Computed values

Crystal	Symmetry	Method	Density of states within about 0.2 eV of the Fermi level [states/eV per atom]	Spin polarisation near the Fermi level [%]	Shear modulus (Hill average) [GPa]	Young's modulus (Hill average) [GPa]	Largest spin moment on one atom [μB]	Magnetocrystalline anisotropy (positive for an easy axis) [meV/atom]
chromium iron silicide (CrFe2Si3)	Cmmm, no. 65	DFT-PBEsol	0.730	-2.99	103.3	258.3	1.436	-0.037